Computed values

crystal & system & functional & remark & result \\
\hline
initially bare Si(100), with buckled dimers (p(2×2)), then modified (added Br: 8.5 per nm²) & recoil ejection of SiBr3 from the surface, kick along the outward normal to the group SiBr3 as a whole, which has 1 Si-Si bond to the surface and whose Si lies 1.48 Å below the highest atom, 1.18 nm² cell at 0 K & HSE06 on r2SCAN geometries & the same calculation in r2SCAN missed its lab check on differences between elements' cohesive energies & unrelaxed binding energy of SiBr$_{3}$ (cost of removal as a neutral unit, all atoms fixed) 2.22 eV \\
initially clean asymmetric-dimer Ge(100)-p(2×2) with HCl added to a coverage of 3.1 × 10¹⁴ cm⁻² & recoil ejection of H from the surface, kick along the outward normal to the H atom, which has 1 H-Ge bond to the surface and lies 0.52 Å below the highest atom, 1.28 nm² cell at 0 K & DFT-r2SCAN & this method missed its lab check on differences between elements' cohesive energies & rigid dissociation energy for loss of neutral H (no atoms relaxed) 3.17 eV \\
MoS$_{2}$ (monolayer) & recoil ejection of Mo from the surface, kick along the outward normal to the Mo atom, which has 6 Mo-S bonds to the surface and lies 1.56 Å below the highest atom, 1.40 nm² cell at 0 K & RPBE on r2SCAN geometries & not checked against measurements & rigid dissociation energy for loss of neutral Mo (no atoms relaxed) 13.22 eV \\
fluorinated monoclinic HfO$_{2}$(001) with 7.6 bridging F per nm² & recoil ejection of F from the surface, kick 50° from the outward normal at a random open azimuth to the F atom, which has 2 F-Hf bonds to the surface and is outermost, 1.06 nm² cell at 0 K & r2SCAN+rVV10 on r2SCAN geometries & not checked against measurements & rigid dissociation energy for loss of neutral F (no atoms relaxed) 7.41 eV \\
Si$_{0.5}$Ge$_{0.5}$(100)-(2×1):H surface with one H bonded to each dimer atom & recoil ejection of H from the surface, kick along the outward normal to the H atom, which has 1 H-Si bond to the surface and lies 0.08 Å below the highest atom, 1.22 nm² cell at 0 K & r2SCAN+rVV10 on r2SCAN geometries & not checked against measurements & rigid dissociation energy for loss of neutral H (no atoms relaxed) 3.52 eV \\
GaN(0001) with θ(Cl) = 3/4 ML, 1 ML being one per top Ga & recoil ejection of Cl from the surface, kick along the outward normal to the Cl atom, which has 1 Cl-Ga bond to the surface and is outermost, 1.05 nm² cell at 0 K & HSE06 on r2SCAN geometries & not checked against measurements & rigid dissociation energy for loss of neutral Cl (no atoms relaxed) 4.24 eV \\
(0001) surface of α-quartz SiO$_{2}$, originally bare and siloxane-terminated, then dosed with 3.5 HF per nm² & recoil ejection of SiF(OH) from the surface, kick along the outward normal to the group SiF(OH) as a whole, which has 2 Si-O bonds to the surface and whose Si lies 2.08 Å below the highest atom, 1.44 nm² cell at 0 K & DFT-r2SCAN & not checked against measurements & unrelaxed binding energy of SiF(OH) (cost of removal as a neutral unit, all atoms fixed) 11.09 eV \\